DFT results

Crystal	Space group	Functional	Remark	Mixing energy relative to La2Sn and Ca2Sn in the P63/mmc structure [meV/atom]
SnLaCa	P63/mmc	r2SCAN	doubtful: the cell and its end members may not have kept one structure	9.968